{"compound": "trigonal ordered Ga0.875Al0.125Te0.5Se0.5", "space_group": "P3m1", "system": "germanium at the gallium position (Ge_Ga) (site 5 of 7), 1 in 21", "method": "r2SCAN+D3(BJ)", "calculated widest gap in the density of states around E_F [eV]": 0.748, "calculated HOMO-LUMO gap [eV]": 0.000}
{"compound": "Ga3AlAs3Sb", "space_group": "R3m", "system": "P substituting for As (site 2 of 3), 1 in 12", "method": "HSE12s", "calculated widest gap in the density of states around E_F [eV]": 0.747, "calculated HOMO-LUMO gap [eV]": 0.747}